According to r2SCAN meta-GGA, an O atom (bonded to 2 In and 2 Zn; 2.93 Å from the defect) at interstitial H (charge +1; as a hydroxyl; nearest metals Zn at 2.3 Å, Zn at 2.4 Å, In at 2.7 Å, Zn at 2.9 Å and In at 2.9 Å) in amorphous indium-zinc oxide (2:1 In:Zn) (remark: such values missed their lab check; a learned potential made the glass) has a ¹⁷O C_Q of 2.93 MHz and an EFG asymmetry parameter η of 0.30. According to r2SCAN-D4//ωB97X-D3(BJ), the gas-phase abstraction Ir(cod)Cp + OH → Ir(cyclo[CH2CH2CHCHCH2CHCHCH])Cp + H2O (cod: 1,5-cyclooctadiene) (remark: the same calculation in ωB97M-V missed its lab check on transition metals' reaction enthalpies) has a ΔH_rxn at 298 K of -117.9 kJ mol⁻¹. At the PBEsol ΔSCF on r2SCAN geometries level, the (N_C + Al_C) complex in cubic diamond (carbon) (charge -2, atom: N with 2 C at 1.36 Å and 1 Al at 1.68 Å, part of the defect) (remark: such values missed their lab check; one k-point can split like atoms by about 0.3 eV) shows a N 1s core-level shift with respect to N_C in the +1 charge state of -8.06 eV. At the PBEsol ΔSCF on r2SCAN+rVV10 geometries level, an F atom (bonded to Ti of the surface) of reacted CF (split into C (on Si and Ti) and F (on Ti)) on clean C54-TiSi2(001) (adsorbed at an areal density of 0.64/nm²) (remark: not checked against measurements; the thin slab distorts; the surface is metastable, as it has a lower form; other products may be lower) shows a F 1s binding energy shift relative to F bonded to H in gas-phase HF (work function of the adsorbate-free surface added) of -6.66 eV. At the PBEsol on HSE06 geometries level, the Ta_Hf defect in hafnium(IV) oxide (HfO2) (Pca21, orthorhombic) (charge -2, spin 1/2, about C1 symmetry, nucleus: Ta with 6 O at 2.06 to 2.37 Å, part of the defect and with the most spin) (remark: transition-metal guests' couplings missed their lab check; this charge is never the stable one; much of the isotropic part may be the PAW potential's error; the PAW potential made test molecules' isotropic parts too large; the electron may be partly the host's own; the orbital term is left out, and may be large; the isotropic part lacks core polarization) shows a ¹⁸¹Ta isotropic hyperfine constant a of -82.2 MHz. According to r2SCAN+rVV10//rev-vdW-DF2, the surface reaction HCOOH(ads) + O(ads) → HCOO(ads) + OH(ads) on Ru(10-15) bearing 8.9 preadsorbed O per nm² (slab cell with a surface area of 1.35 nm²) (remark: the same calculation in rev-vdW-DF2 missed its lab check on clean surfaces' barriers; the layer rearranges into a higher form than its reference, and a lower one may exist; the search may have missed a lower arrangement of the layer; a lower minimum lies just before the saddle) has an activation energy relative to the separately adsorbed reactants of 0.00 eV. At the rev-vdW-DF2 level, SiH2Cl(ads) → SiH2(ads) + Cl(ads) on Ti5Si3(0001) with mixed Si/Ti termination (remark: not checked against measurements; the program warned about an electronic state) shows a surface reaction energy ΔE, each adsorbate in its own cell of -1.08 eV. At the rev-vdW-DF2 level, the surface reaction CH3CH2I_ads → C2H5_ads + I_ads on Ir(111) with 7.8 × 10¹⁴ cm⁻² of preadsorbed CO (slab cell with a surface area of 1.03 nm²) (remark: this method missed its lab check on clean surfaces' barriers; the layer rearranges into a higher form than its reference, and a lower one may exist; the barrier may be too high, as the path starts above the reactants' lowest state; further bonds break past the saddle) shows an activation barrier relative to the adsorbed reactant of 0.81 eV and an E_a,rev (from separately adsorbed products) of 1.52 eV. At the r2SCAN+rVV10 level, polar orthorhombic ZrO2 (space group Pca2_1) with 6.25% of the cations replaced by Al and 6.25% by Ta ((001) thin film, in-plane biaxial strain 0%, one Zr28Al2Ta2O64 quasirandom supercell, homogeneous ferroelectric switching with the path passing through the tetragonal polymorph) (remark: not checked against measurements) shows a ferroelectric switching barrier of 28.5 meV per formula unit, an energy offset of the reversed-polarization state from the starting state, without dopant migration of 2.8 meV per formula unit and a P_s along c (ΔP/2) of 47.1 μC/cm². At the ωB97M-V without VV10//ωB97X-D3(BJ) level, gaseous AsH(NEt2)2 (name: bis(diethylamino)arsine) shows a magnitude of the dipole moment of 1.19 D. According to r2SCAN on r2SCAN+rVV10 geometries, intact adsorbed AlCl3 on β-Si3N4(10-10) termination carrying 4.5 NH2 + 4.5 NH per nm² (adsorbed at an areal density of 0.76/nm²) has an E_vac(with adsorbate) − E_vac(without adsorbate) of 1.36 eV. According to HSE06 on r2SCAN+rVV10 geometries, Ti-substituted Pca2₁ HfO2, 12.5% of cation sites (epitaxially strained to the (111) plane of the polar phase at -2% biaxial strain, in its own lowest-energy orientation, single Hf28Ti4O64 SQS) (remark: not checked against measurements) has an E_HOMO − E_HOMO(polar Pca2_1 film), anion-aligned of 0.00 eV and an E_CBM − E_CBM(polar Pca21 film), aligned at the anions of 0.00 eV. According to RPBE, a dangling bond on an N atom bonded to three Ga, near the Al2O3–GaN(0001) interface (1.0 Å into the GaN from interface 2, the N face, (000-1), of GaN against Al2O3, total charge 0, reaction: N-H → bare N + H on a nearby anion) (remark: one path at one site in one model; not checked against measurements) has an energy barrier from the initial state to the transition state of 1.62 eV, an E_TS − E_FS of 0.06 eV and an energy of the final state relative to the initial state of 1.57 eV. At the HSE06 hybrid DFT level, a Si atom (bonded to 1 H at 1.48 Å and 3 C at 1.87 to 1.88 Å; bonded to the added H; 0.8 Å into the 4H-SiC from the interface at the Si face (0001) of 4H-SiC) at interstitial H (charge -1; 0.7 Å into the amorphous SiO2 from the interface at the Si face (0001) of 4H-SiC) in a stack of 4H-SiC substrate with its polar faces covered by nitrided SiO2 (remark: one small model of the interface) shows a ground-state IAO charge of Si of 0.91 e. According to RPBE ΔSCF on r2SCAN+rVV10 geometries, a Cl atom (bonded to Ge, and to Cu of the surface; one of 2 alike) of intact adsorbed GeCl2 on clean Cu(111) (adsorbed at an areal density of 1.14/nm²) (remark: not checked against measurements; at best metastable, as a reacted form is lower) has a Cl 2p3/2 binding energy shift relative to Cl bonded to Ge in gas-phase GeCl2 (work function of the adsorbate-free surface added) of -2.53 eV. At the rev-vdW-DF2 level, the reaction Al(Me-amd)Cl* → Al(Me-amd)* + Cl* on Al/Cu-terminated θ-CuAl2(101) (Me-amd: N,N'-dimethylacetamidinate) (remark: this method puts whole depositions too far uphill) shows a surface reaction energy ΔE, each adsorbate in its own cell of 0.11 eV.